{"formula": "CaB6 (110) surface", "sg": "Pm-3m", "case": "slab thickness = 8.8 Å", "xc": "DFT-r2SCAN", "mean nearest-neighbor separation [Å]": 1.852, "film thickness (nucleus to nucleus) [Å]": 7.562, "shortest interatomic distance [Å]": 1.636}
{"formula": "MoNiSi", "sg": "F-43m", "case": "(110) surface, 3.9 Å film", "xc": "DFT-PBEsol", "mean nearest-neighbor separation [Å]": 2.329, "film thickness (nucleus to nucleus) [Å]": 2.099, "shortest interatomic distance [Å]": 2.301}
{"formula": "wurtzite HgTe", "sg": "P63mc", "case": "(10-10) surface, 8.0 Å film", "xc": "revPBE", "valence band maximum below the vacuum level [eV]": 4.76, "measured": "HgTe (F-43m): ionisation energy 5.5 eV (photoelectric threshold)"}
{"formula": "NaYBi (100) surface", "sg": "I4/mmm", "case": "slab thickness = 4.5 Å", "xc": "WC", "remark": "doubtful: it includes the strain energy of another functional's geometry", "surface formation energy [J m⁻²]": 0.83}